First-principles data

| crystal | space group | functional | DOS near E_F (about ±0.4 eV) [states/eV per atom] |
|---|---|---|---|
| intermetallic FeAl₆ | Cmcm, No. 63 | N12-SX | 0.233 |